DFT results

Formula  System  Method  Remark  Onset of the O K-edge absorption (where the cross-section reaches 0.25 Mb) [eV]  Centroid of the O K-edge absorption (over 528 to 548 eV) [eV]  Peak energy of the O K-edge absorption (1st of 3 peaks) [eV]  Peak energy of the O K-edge absorption (2nd of 3 peaks) [eV]  Peak energy of the O K-edge absorption (3rd of 3 peaks) [eV]
amorphous InGaZnO4 of low density (4.75 g/cm³)  O atom (of a hydroxyl; neighbours Ga at 1.81 Å (which has 4 O), Zn at 1.96 Å (4 O); H at 1.034 Å; 1.03 Å from the defect) at interstitial H (charge +1; as a hydroxyl; nearest metals Ga at 2.2 Å, Zn at 2.3 Å, Zn at 2.4 Å, In at 3.1 Å and Ga at 3.1 Å), 1 eV broadening, energy scale calibrated to ZnO's measured peak  LAK with a full core hole on r2SCAN geometries  such values missed their lab check; a learned potential made the glass; includes a lasting rearrangement of the glass  533.09  539.56  536.3  537.6  540.3